First-principles data

With r2SCAN shifted to the HSE06 gap, we obtain for G-Pr2Si2O7 (remark: 4f levels left out) a direct optical absorption onset E_onset at 1 μm⁻¹ of 7.04 eV, a theoretical offset of the absorption onset above the band gap of 0.20 eV, a direct optical absorption onset E_onset at 10 μm⁻¹ of 7.45 eV, a direct optical absorption coefficient α at λ = 589 nm of 0.00 per μm and a η_max of an ideal 0.5 μm thick solar cell (direct transitions only) of 0.0 %. Calculations on PbHCl3 (P-1) with r2SCAN+rVV10 shifted to the HSE06 gap yield a direct optical absorption onset E_onset at 1 μm⁻¹ of 4.93 eV, a theoretical offset of the absorption onset above the band gap of 0.22 eV, a direct optical absorption onset E_onset at 10 μm⁻¹ of 5.14 eV, a direct optical absorption coefficient α at λ = 589 nm of 0.00 per μm and a η_max of an ideal 0.5 μm thick solar cell (direct transitions only) of 0.0 %. With r2SCAN shifted to the HSE06 gap, we obtain for cristobalite-He II (HeSiO2) a direct optical absorption onset E_onset at 1 μm⁻¹ of 9.55 eV, a theoretical offset of the absorption onset above the band gap of 0.74 eV, a direct optical absorption onset E_onset at 10 μm⁻¹ of 10.35 eV, a direct optical absorption coefficient α at λ = 589 nm of 0.00 per μm and a η_max of an ideal 0.5 μm thick solar cell (direct transitions only) of 0.0 %. With r2SCAN shifted to the HSE06 gap, we obtain for PmSmO2Cl2 (P4mm) (remark: 4f levels left out) a direct optical absorption onset E_onset at 1 μm⁻¹ of 6.75 eV, a theoretical offset of the absorption onset above the band gap of 0.59 eV, a direct optical absorption onset E_onset at 10 μm⁻¹ of 7.00 eV, a direct optical absorption coefficient α at λ = 589 nm of 0.00 per μm and a η_max of an ideal 0.5 μm thick solar cell (direct transitions only) of 0.0 %. Calculations on Cs2NiF5 (P4/mmm) with r2SCAN+U shifted to the HSE06 gap yield a direct optical absorption onset E_onset at 1 μm⁻¹ of 4.57 eV, a theoretical offset of the absorption onset above the band gap of 0.90 eV, a direct optical absorption onset E_onset at 10 μm⁻¹ of 5.17 eV, a direct optical absorption coefficient α at λ = 589 nm of 0.00 per μm and a η_max of an ideal 0.5 μm thick solar cell (direct transitions only) of 0.0 %. Calculations on K2CoS2 (Ibam) with r2SCAN+rVV10 shifted to the HSE06 gap yield a direct optical absorption onset E_onset at 1 μm⁻¹ of 3.70 eV, a theoretical offset of the absorption onset above the band gap of 0.01 eV, a direct optical absorption onset E_onset at 10 μm⁻¹ of 3.71 eV, a direct optical absorption coefficient α at λ = 589 nm of 0.00 per μm and a η_max of an ideal 0.5 μm thick solar cell (direct transitions only) of 0.5 %. With r2SCAN shifted to the HSE06 gap, we obtain for K2SbO2(PO4) (Pnma) a direct optical absorption onset E_onset at 1 μm⁻¹ of 5.02 eV, a theoretical offset of the absorption onset above the band gap of 0.40 eV, a direct optical absorption onset E_onset at 10 μm⁻¹ of 6.33 eV, a direct optical absorption coefficient α at λ = 589 nm of 0.00 per μm and a η_max of an ideal 0.5 μm thick solar cell (direct transitions only) of 0.0 %. With r2SCAN shifted to the HSE06 gap, we obtain for BaCO3 (R3m) a direct optical absorption onset E_onset at 1 μm⁻¹ of 7.12 eV, a theoretical offset of the absorption onset above the band gap of 0.70 eV, a direct optical absorption onset E_onset at 10 μm⁻¹ of 7.89 eV, a direct optical absorption coefficient α at λ = 589 nm of 0.00 per μm and a η_max of an ideal 0.5 μm thick solar cell (direct transitions only) of 0.0 %. Calculations on Ba2InUO6 (I4/m) with r2SCAN+U shifted to the HSE06 gap yield a direct optical absorption onset E_onset at 1 μm⁻¹ of 5.36 eV, a theoretical offset of the absorption onset above the band gap of 1.44 eV, a direct optical absorption onset E_onset at 10 μm⁻¹ of 5.75 eV, a direct optical absorption coefficient α at λ = 589 nm of 0.00 per μm and a η_max of an ideal 0.5 μm thick solar cell (direct transitions only) of 0.0 %. With r2SCAN shifted to the HSE06 gap, we obtain for CaTcO4Br (C2/m) a direct optical absorption onset E_onset at 1 μm⁻¹ of 2.83 eV, a theoretical offset of the absorption onset above the band gap of 0.13 eV, a direct optical absorption onset E_onset at 10 μm⁻¹ of 3.07 eV, a direct optical absorption coefficient α at λ = 589 nm of 0.00 per μm and a η_max of an ideal 0.5 μm thick solar cell (direct transitions only) of 6.2 %. Calculations on Ba2CuAlF9 (P2_1) with r2SCAN shifted to the HSE06 gap yield a direct optical absorption onset E_onset at 1 μm⁻¹ of 4.38 eV, a theoretical offset of the absorption onset above the band gap of 0.07 eV, a direct optical absorption onset E_onset at 10 μm⁻¹ of 4.39 eV, a direct optical absorption coefficient α at λ = 589 nm of 0.00 per μm and a η_max of an ideal 0.5 μm thick solar cell (direct transitions only) of 0.0 %. Calculations on C8H12N6O4 (P21/c) with r2SCAN+rVV10 shifted to the HSE06 gap yield a direct optical absorption onset E_onset at 1 μm⁻¹ of 6.54 eV, a theoretical offset of the absorption onset above the band gap of 0.06 eV, a direct optical absorption onset E_onset at 10 μm⁻¹ of 6.76 eV, a direct optical absorption coefficient α at λ = 589 nm of 0.00 per μm and a η_max of an ideal 0.5 μm thick solar cell (direct transitions only) of 0.0 %. Calculations on Nd2AlVO6 (P2_1/c) with r2SCAN+U shifted to the HSE06 gap (remark: 4f levels left out) yield a direct optical absorption onset E_onset at 1 μm⁻¹ of 3.24 eV, a theoretical offset of the absorption onset above the band gap of 0.29 eV, a direct optical absorption onset E_onset at 10 μm⁻¹ of 5.33 eV, a direct optical absorption coefficient α at λ = 589 nm of 0.00 per μm and a η_max of an ideal 0.5 μm thick solar cell (direct transitions only) of 1.5 %. With r2SCAN shifted to the HSE06 gap, we obtain for CsSc3F10 (Pmma) a direct optical absorption onset E_onset at 1 μm⁻¹ of 8.76 eV, a theoretical offset of the absorption onset above the band gap of 0.66 eV, a direct optical absorption onset E_onset at 10 μm⁻¹ of 9.18 eV, a direct optical absorption coefficient α at λ = 589 nm of 0.00 per μm and a η_max of an ideal 0.5 μm thick solar cell (direct transitions only) of 0.0 %. With r2SCAN shifted to the HSE06 gap, we obtain for KAuO2 (Pmmm) a direct optical absorption onset E_onset at 1 μm⁻¹ of 4.08 eV, a theoretical offset of the absorption onset above the band gap of 1.20 eV, a direct optical absorption onset E_onset at 10 μm⁻¹ of 4.39 eV, a direct optical absorption coefficient α at λ = 589 nm of 0.00 per μm and a η_max of an ideal 0.5 μm thick solar cell (direct transitions only) of 0.3 %. Calculations on SrPbCr2O8 (P-3m1) with r2SCAN shifted to the HSE06 gap yield a direct optical absorption onset E_onset at 1 μm⁻¹ of 3.68 eV, a theoretical offset of the absorption onset above the band gap of 0.21 eV, a direct optical absorption onset E_onset at 10 μm⁻¹ of 3.68 eV, a direct optical absorption coefficient α at λ = 589 nm of 0.00 per μm and a η_max of an ideal 0.5 μm thick solar cell (direct transitions only) of 0.6 %. With r2SCAN shifted to the HSE06 gap, we obtain for Lu(CO3)(OH) (P2_12_12_1) a direct optical absorption onset E_onset at 1 μm⁻¹ of 7.53 eV, a theoretical offset of the absorption onset above the band gap of 0.26 eV, a direct optical absorption onset E_onset at 10 μm⁻¹ of 7.87 eV, a direct optical absorption coefficient α at λ = 589 nm of 0.00 per μm and a η_max of an ideal 0.5 μm thick solar cell (direct transitions only) of 0.0 %. Calculations on CaTi2WO8 (C2/m) with r2SCAN shifted to the HSE06 gap yield a direct optical absorption onset E_onset at 1 μm⁻¹ of 3.72 eV, a theoretical offset of the absorption onset above the band gap of 0.30 eV, a direct optical absorption onset E_onset at 10 μm⁻¹ of 4.17 eV, a direct optical absorption coefficient α at λ = 589 nm of 0.00 per μm and a η_max of an ideal 0.5 μm thick solar cell (direct transitions only) of 0.5 %. Calculations on C24H48N2O2 (P-1) with r2SCAN+rVV10 shifted to the HSE06 gap yield a direct optical absorption onset E_onset at 1 μm⁻¹ of 6.08 eV, a theoretical offset of the absorption onset above the band gap of 0.09 eV, a direct optical absorption onset E_onset at 10 μm⁻¹ of 8.60 eV, a direct optical absorption coefficient α at λ = 589 nm of 0.00 per μm and a η_max of an ideal 0.5 μm thick solar cell (direct transitions only) of 0.0 %. Calculations on SbBO3 (P-1) with r2SCAN+rVV10 shifted to the HSE06 gap yield a direct optical absorption onset E_onset at 1 μm⁻¹ of 4.24 eV, a theoretical offset of the absorption onset above the band gap of 0.28 eV, a direct optical absorption onset E_onset at 10 μm⁻¹ of 4.61 eV, a direct optical absorption coefficient α at λ = 589 nm of 0.00 per μm and a η_max of an ideal 0.5 μm thick solar cell (direct transitions only) of 0.0 %. Calculations on CsPH2 (Imm2) with r2SCAN+rVV10 shifted to the HSE06 gap yield a direct optical absorption onset E_onset at 1 μm⁻¹ of 2.96 eV, a theoretical offset of the absorption onset above the band gap of 0.21 eV, a direct optical absorption onset E_onset at 10 μm⁻¹ of 4.19 eV, a direct optical absorption coefficient α at λ = 589 nm of 0.00 per μm and a η_max of an ideal 0.5 μm thick solar cell (direct transitions only) of 4.5 %. With r2SCAN+U shifted to the HSE06 gap, we obtain for ilmenite-type NiTiO3 a direct optical absorption onset E_onset at 1 μm⁻¹ of 4.30 eV, a theoretical offset of the absorption onset above the band gap of 0.01 eV, a direct optical absorption onset E_onset at 10 μm⁻¹ of 4.53 eV, a direct optical absorption coefficient α at λ = 589 nm of 0.00 per μm and a η_max of an ideal 0.5 μm thick solar cell (direct transitions only) of 0.0 %. Calculations on BiCl3 (Pnma) with r2SCAN+rVV10 shifted to the HSE06 gap yield a direct optical absorption onset E_onset at 1 μm⁻¹ of 4.47 eV, a theoretical offset of the absorption onset above the band gap of 0.18 eV, a direct optical absorption onset E_onset at 10 μm⁻¹ of 4.60 eV, a direct optical absorption coefficient α at λ = 589 nm of 0.00 per μm and a η_max of an ideal 0.5 μm thick solar cell (direct transitions only) of 0.0 %. Calculations on BaAl2Si2O8 (P21/c) with r2SCAN shifted to the HSE06 gap yield a direct optical absorption onset E_onset at 1 μm⁻¹ of 7.71 eV, a theoretical offset of the absorption onset above the band gap of 1.01 eV, a direct optical absorption onset E_onset at 10 μm⁻¹ of 8.30 eV, a direct optical absorption coefficient α at λ = 589 nm of 0.00 per μm and a η_max of an ideal 0.5 μm thick solar cell (direct transitions only) of 0.0 %.